First-principles data

Within r²SCAN, Mn2Hg5 [P4/mbm, no. 127] is found to have an avg. Bader charge (Mn) of 0.78 e and an avg. Bader charge (Hg) of -0.31 e. Ba5La3Se8 [R-3m] was studied in r2SCAN+rVV10, where its avg. Bader charge (Ba) equals 1.32 e, its avg. Bader charge (La) equals 1.70 e and its avg. Bader charge (Se) equals -1.46 e. Ba2MgPt2In3 [Cm] was studied in r²SCAN, where its avg. Bader charge (Ba) equals 1.21 e, its avg. Bader charge (Mg) equals 1.34 e, its avg. Bader charge (Pt) equals -1.77 e and its avg. Bader charge (In) equals -0.07 e. Ca3PtP2 [Pnma, no. 62] was studied in r²SCAN, where its avg. Bader charge (Ca) equals 1.39 e, its avg. Bader charge (Pt) equals -1.11 e and its avg. Bader charge (P) equals -1.54 e.